Calculations on BaCaH2O2At2 [Cm, #8] with DFT-HSE06 yield a volume of 25.9 Å³/atom. With GFN1-xTB (tight binding), we obtain for Cu2HgBrCl2I [P1] (-0.8% biaxial strain in the (001) plane) a volume of 28.1 Å³/atom. With DFT-r2SCAN, we obtain for In2BP3 [I-4m2] a volume of 20.4 Å³/atom. Calculations on Au2ZnGeTe2Se2 [P1, #1] with DFT (LDA) yield a volume of 24.6 Å³/atom. With DFT (LDA), we obtain for Sr2NiCuAs2 [P-6m2, #187] a volume of 20.5 Å³/atom. With DFT-HSE06, we obtain for Cu2CdGeTe2Se2 [C2, #5] a volume of 26.0 Å³/atom. Calculations on Ag4CuAu3Bi4 [I-42m, #121] with MACE-MPA-0 (machine-learned potential) yield a volume of 22.8 Å³/atom. Calculations on MgPt2Al [I4/mmm, #139] with DFT-r2SCAN yield a volume of 14.8 Å³/atom. With PET-OMAD-S (machine-learned potential), we obtain for CsKAuBi [Ama2, #40] a volume of 38.4 Å³/atom. Calculations on Ru7Al [Fm-3m, #225] with optB88-vdW yield a volume of 13.9 Å³/atom. With vdW-DF-cx, we obtain for CsAuZnTe2 [Cmme] a volume of 33.4 Å³/atom. With DFT-PBEsol, we obtain for Au2Ga2Se3Te [C2, #5] a volume of 25.1 Å³/atom. With DFT-PBEsol, we obtain for TaNi2Cu [I-4m2, #119] a volume of 12.3 Å³/atom. With DFT-HSE06, we obtain for ZnSnSe [P3m1] a volume of 22.7 Å³/atom. With DFT-PBEsol, we obtain for Ba2Mg2CuAg [Imma, #74] a volume of 29.2 Å³/atom. With DFT-PBEsol, we obtain for Ti4C2SbTe [P-6m2, #187] a volume of 14.6 Å³/atom.